Computed values

Crystal, Case, Method, Remark, Result
C on B's site beside an adatom of H in free-standing monolayer h-BN, -, rev-vdW-DF2, the same atoms are lower as another defect; one charge is never the lowest in HSE06 (negative U); the conduction band edge is a weakly bound state; such values missed their lab check, trap depth Ec − Et (+2/+1) 5.58 eV
interstitial O in amorphous In-Ga oxide (In:Ga = 1:2), "at a site where it rests at charge 0 as a peroxide ion, with O bonded to Ga at 1.90 Å, Ga at 2.05 Å, and O bonded to Ga at 1.97 Å, Ga at 2.01 Å", HSE, "a learned potential made the glass; not checked against measurements, and a related check on crystals missed; the RPA puts such levels lower in energy; one site in one model; includes a lasting rearrangement of the glass", trap depth Ec − Et (0/-2) 1.36 eV
nitrogen substituting for oxygen in amorphous In2O3, "O site, d(O–In) = 2.15, 2.17, 2.20, 2.33 Å in the pristine structure", r²SCAN, "a learned potential made the glass; not checked against measurements, and a related check on crystals missed; the RPA puts such levels lower in energy; one site in one model", trap depth Ec − Et (+1/-1) 0.41 eV
interstitial O in amorphous In-Zn-O with an In/Zn atomic ratio of 5/1, "site geometry at q = 0: peroxide, O(1)–In 2.13, 2.21 Å, O(2)–In 2.14, 2.33, 2.63 Å", HISS, "a learned potential made the glass; not checked against measurements, and a related check on crystals missed; one site in one model", trap depth Ec − Et (0/-2) 0.91 eV; trap level Et − Ev (0/-2) 1.72 eV
vacant O site in amorphous In–Ga–Zn oxide (In:Ga:Zn = 2:1:2), "per-site values, averaged", r²SCAN, "a learned potential made the glass; not checked against measurements; the RPA puts such levels lower in energy; leaves out sites that trap nothing, so probably too deep for the whole film; some of its traps are shallow in r2SCAN, and may ionise in a larger cell", "trap depth Ec − Et (+2/0) -0.50 eV; (+2/0) charge transition level below the conduction band minimum, after any downhill hop in each charge state -0.61 eV; EC − ε(+2/0), both charge states at one site -0.18 eV"
nitrogen-on-oxygen substitutional defect in amorphous indium-gallium-zinc oxide (In:Ga:Zn molar ratio of 2:2:1), "O site, d(O–In) = 2.10, 2.11, 2.16, 2.65 Å in the pristine structure", HSE06 (relaxed in HSE06), "a learned potential made the glass; not checked against measurements, and a related check on crystals missed; one site in one model", donor ionization energy (+1/0) 0.97 eV; trap depth Ec − Et (0/-1) 1.31 eV; trap level Et − Ev (+1/-1) 1.28 eV; trap level Et − Ev (+1/0) 1.45 eV; acceptor ionization energy (0/-1) 1.10 eV
nitrogen-on-oxygen substitutional defect in amorphous indium-gallium-zinc oxide (In:Ga:Zn molar ratio of 1:4:1), "first shell of the O site before the defect is introduced: Ga at 1.82 Å, Zn at 1.96 Å, In at 2.08 Å", DD-PBE0, "a learned potential made the glass; not checked against measurements, and a related check on crystals missed; a single hole may be bound too weakly; one site in one model", donor ionization energy (+1/0) 1.94 eV; trap depth Ec − Et (0/-1) 0.95 eV; trap level Et − Ev (+1/0) 1.96 eV; acceptor ionization energy (0/-1) 2.96 eV
O interstitial in 10:1:1 (In:Ga:Zn) amorphous In-Ga-Zn oxide, "site hosting a peroxo group at defect charge 0, one O having In neighbors at 2.28 and 2.28 Å, its partner Ga at 1.92 Å and In at 2.23 and 2.60 Å", DD-PBE0, "a learned potential made the glass; not checked against measurements, and a related check on crystals missed; one site in one model; includes a lasting rearrangement of the glass", trap depth Ec − Et (0/-2) 0.92 eV; trap level Et − Ev (0/-2) 1.80 eV